Computed values

PdO2F [C2221] / DFT-PBEsol / DOS within ~0.2 eV of EF: 0.484 states/eV per atom